Computed values

amorphous HfO2 with 6.7 OH per nm², full inhibitor layer of octylphosphonic acid (bound by OctPO3H2 + OH* → PC8H17O3* + H* + H2O), 1.19 nm² cell, 5.0 molecules per nm² | r2SCAN+rVV10 (remark: one patch of a glass that a learned potential made; sensitive to the site; some protons have moved; the first product reacted further) | average O-Hf bond length to the surface: 2.20 Å | mean qB of the largest adsorbed fragment of each molecule: -0.86 e | dipole moment change per cell with respect to the uninhibited surface (positive end outward = positive): -0.27 e Å
TiN (100), bare, reaction [C2H3O2]* + RuCpEt(CO)2 → [C2H3O2]Ru(C5H5)Et(CO)* + CO (RuCpEt(CO)2 = dicarbonyl(cyclopentadienyl)(ethyl)ruthenium) at a full inhibitor layer of acetic acid (bound by AcOH → C2H3O2* + ½ H2; 5.6 per nm²), surface cell area 1.78 nm² | rev-vdW-DF2//r2SCAN+rVV10 (remark: not checked against measurements; from a constrained structure, not a true saddle) | ΔETS (vs. separated reactants): 4.97 eV | Ea from the adsorbed state: 5.34 eV